Simulation summary

formula; space group; method; remark; average electron effective mass [m_0]
magnesium metagermanate; R32, #155; TASK; -; 0.38
In4Al2PAs5; P3m1, #156; WC; -; 0.03
Pb3SnSe2S2; C2/m, #12; r²SCAN+rVV10; doubtful: the gap is so narrow that the bands may be inverted; 0.12
KIBr2; R-3m; PBEsol; -; 0.73
YSbV2O8; I-4m2, #119; LDA; -; 1.30
Pb3Ge2Se2Te3; R3m, #160; BLYP; -; 0.21
Li2Na2HfTe4; C222; HISS; doubtful; 1.15
RbMgH2F; P4/mmm, #123; LDA; -; 0.39
CsRbTeF6; P3, #143; PBEsol; doubtful: two programs disagree under PBEsol; 4.97
LuH2Br; R-3m, #166; optPBE-vdW; doubtful; 0.65
Tl2AgIrCl6; P-3m1, #164; SCAN; -; 1.06
NaBHfO4; I-4; HISS; -; 0.60